We ran r²SCAN+SOC on intermetallic Ag5In (space group R32) and found that its density of states within about 0.2 eV of the Fermi energy is 0.250 states/eV per atom. We ran BLYP on intermetallic IrCu (space group P4mm) and found that its density of states within about 0.2 eV of the Fermi energy is 1.079 states/eV per atom. We ran HISS on Ta4Au (space group I4/m) (+2% biaxial strain in the (110) plane, other dimensions held) and found that its density of states within about 0.2 eV of the Fermi energy is 0.672 states/eV per atom, its strain energy is 19.87 meV atom⁻¹ and its average in-plane stress (σxx + σyy)/2 (tensile > 0) is 8.520 GPa. When BaIr3B2 (space group P6/mmm) is calculated with HSE06 hybrid DFT, the density of states within about 0.2 eV of the Fermi energy is 0.144 states/eV per atom. We ran AM05 on intermetallic AuSn (space group P2_1/m) and found that its density of states within about 0.2 eV of the Fermi energy is 0.410 states/eV per atom and its avg. Fermi velocity vF is 10.14 10⁵ m/s. We ran DFT (PBEsol) on AgCu2AsSe4 (space group I-42m) and found that its density of states within about 0.2 eV of the Fermi energy is 0.204 states/eV per atom. We ran r2SCAN meta-GGA on intermetallic YNb2Ru3 (space group P4/mmm) and found that its density of states within about 0.2 eV of the Fermi energy is 0.787 states/eV per atom, its Drude ħω_p (rms average over x, y and z) is 3.406 eV, its ab-plane unscreened plasma frequency is 3.323 eV, its unscreened plasma frequency along c is 3.566 eV, its orientation-averaged ρλ product is 15.12 10⁻¹⁶ Ω m² and its resistivity–mean free path product in the basal plane is 18.87 10⁻¹⁶ Ω m². When intermetallic Mg3Sc4Ru (space group P4/mmm) is calculated with DFT (PBEsol), the density of states within about 0.2 eV of the Fermi energy is 0.830 states/eV per atom, the G_Hill is 33.96 GPa, the E_Hill is 85.99 GPa, the elastic stiffness coefficient c11 is 134.3 GPa, the elastic stiffness coefficient c12 is 25.58 GPa and the elastic stiffness coefficient c13 is 48.45 GPa. We ran DFT (PBEsol) on the magnesium gadolinium oxide MgGd3O (space group Pm-3m) (remark: not the ground state) and found that its density of states within about 0.2 eV of the Fermi energy is 0.989 states/eV per atom, its spin polarization near EF is -41.93 %, its G_Hill is 41.79 GPa, its E_Hill is 104.0 GPa, its elastic stiffness coefficient c11 is 120.7 GPa and its elastic stiffness coefficient c12 is 41.47 GPa. We ran r2SCAN meta-GGA on KAgBiCl6 (space group C2) (remark: doubtful: the average over energy may be far from the value at the Fermi level itself, and can even change the other way) and found that its density of states within about 0.2 eV of the Fermi energy is 0.604 states/eV per atom. We ran r2SCAN meta-GGA on intermetallic Mg3Pt2Cu (space group P4/mmm) and found that its density of states within about 0.2 eV of the Fermi energy is 0.248 states/eV per atom, its Drude ħω_p (rms average over x, y and z) is 6.559 eV, its ab-plane unscreened plasma frequency is 6.334 eV, its unscreened plasma frequency along c is 6.986 eV, its orientation-averaged ρλ product is 12.07 10⁻¹⁶ Ω m² and its resistivity–mean free path product in the basal plane is 12.54 10⁻¹⁶ Ω m². We ran r²SCAN+D3(BJ)-ATM on intermetallic Sc3PtZn2 (space group P-3m1) and found that its density of states within about 0.2 eV of the Fermi energy is 0.605 states/eV per atom. When the zirconium vanadium nitride Zr3V3N4 (space group R32) is calculated with r²SCAN+SOC, the density of states within about 0.2 eV of the Fermi energy is 0.582 states/eV per atom. When the tantalum molybdenum aluminum carbide Ta3MoAl2C2 (space group P3m1) is calculated with HSE03, the density of states within about 0.2 eV of the Fermi energy is 0.309 states/eV per atom. When intermetallic TiNi3In2 (space group P4/mmm) is calculated with r2SCAN meta-GGA, the density of states within about 0.2 eV of the Fermi energy is 0.353 states/eV per atom, the Drude ħω_p (rms average over x, y and z) is 4.193 eV, the ab-plane unscreened plasma frequency is 4.930 eV, the unscreened plasma frequency along c is 2.034 eV, the orientation-averaged ρλ product is 15.63 10⁻¹⁶ Ω m² and the resistivity–mean free path product in the basal plane is 11.45 10⁻¹⁶ Ω m². When the scandium oxide Sc2O (space group P6_3mc) is calculated with r²SCAN+D3(BJ), the density of states within about 0.2 eV of the Fermi energy is 0.879 states/eV per atom. We ran DFT-LDA on intermetallic TiOsGa2 (space group F-43m) and found that its density of states within about 0.2 eV of the Fermi energy is 0.205 states/eV per atom and its avg. Fermi velocity vF is 2.778 10⁵ m/s. When the barium platinum phosphide Ba4PtP (space group P2/m) (+1% equibiaxial strain in (010)) is calculated with rSCAN, the density of states within about 0.2 eV of the Fermi energy is 0.641 states/eV per atom. We ran r²SCAN+D3(BJ)-ATM+SOC on ScPt2Cd (space group I-4m2) and found that its density of states within about 0.2 eV of the Fermi energy is 0.336 states/eV per atom and its avg. Fermi velocity vF is 5.657 10⁵ m/s. When Ga4PSb3 (space group Cm) is calculated with r²SCAN+SOC, the density of states within about 0.2 eV of the Fermi energy is 0.018 states/eV per atom. When CaMgZn2Al (space group I-4m2) (+1.5% biaxial strain in the (001) plane, other dimensions held) is calculated with DFT (PBEsol), the density of states within about 0.2 eV of the Fermi energy is 0.496 states/eV per atom, the strain energy is 3.297 meV atom⁻¹ and the average in-plane stress (σxx + σyy)/2 (tensile > 0) is 1.665 GPa. When NbMnRuIr (space group F-43m) (+0.5% biaxial strain in the (111) plane) is calculated with DFT-LDA, the density of states within about 0.2 eV of the Fermi energy is 0.447 states/eV per atom, the avg. Fermi velocity vF is 3.932 10⁵ m/s, the spin polarization near EF is 29.32 % and the largest single-site spin moment (m_max) is 3.561 Bohr magnetons. When the barium copper aluminum silicide BaCuAlSi2 (space group I-4m2) is calculated with r2SCAN meta-GGA, the density of states within about 0.2 eV of the Fermi energy is 0.208 states/eV per atom, the ab-plane unscreened plasma frequency is 3.577 eV, the unscreened plasma frequency along c is 2.686 eV, the orientation-averaged ρλ product is 30.70 10⁻¹⁶ Ω m², the resistivity–mean free path product in the basal plane is 27.05 10⁻¹⁶ Ω m² and the ρλ product along [001] is 42.05 10⁻¹⁶ Ω m². We ran MS-PBEl on Ti2WAl (space group P4/mmm) and found that its density of states within about 0.2 eV of the Fermi energy is 0.577 states/eV per atom and its avg. Fermi velocity vF is 4.070 10⁵ m/s. We ran r2SCAN meta-GGA on C49 ZrSi2 (under uniaxial strain of +3% in the [100] direction, other dimensions fixed) and found that its density of states within about 0.2 eV of the Fermi energy is 0.262 states/eV per atom, its strain energy is 11.26 meV atom⁻¹ and its uniaxial stress (+ tensile, − compressive) is 6.955 GPa. We ran rSCAN on intermetallic Zr2Mo (space group C2/m) and found that its density of states within about 0.2 eV of the Fermi energy is 1.304 states/eV per atom and its avg. Fermi velocity vF is 3.334 10⁵ m/s. We ran HSE06 hybrid DFT on intermetallic HfTiZnIn (space group P4mm) and found that its density of states within about 0.2 eV of the Fermi energy is 0.794 states/eV per atom and its avg. Fermi velocity vF is 3.094 10⁵ m/s. We ran optB88-vdW on intermetallic Ta2VMnCo2 (space group C2/m) and found that its density of states within about 0.2 eV of the Fermi energy is 1.291 states/eV per atom, its spin polarization near EF is -9.92 % and its largest single-site spin moment (m_max) is 1.027 Bohr magnetons. When the titanium molybdenum sulfide TiMoS4 (space group R3m) is calculated with DFT-LDA, the density of states within about 0.2 eV of the Fermi energy is 0.297 states/eV per atom. When the barium silver phosphide BaAg2P2 (space group I4/mmm) (lattice parameters set to BaCu2P2 values) is calculated with optB88-vdW, the density of states within about 0.2 eV of the Fermi energy is 0.459 states/eV per atom. When intermetallic Ti2MoNi (space group Fm-3m) (lattice parameters set to Ti2MoAl values) is calculated with HSE06 hybrid DFT, the density of states within about 0.2 eV of the Fermi energy is 0.344 states/eV per atom and the largest single-site spin moment (m_max) is 0.005 Bohr magnetons. When Ta3Zr5 (space group P4/mmm) is calculated with LDA (VWN), the density of states within about 0.2 eV of the Fermi energy is 1.733 states/eV per atom.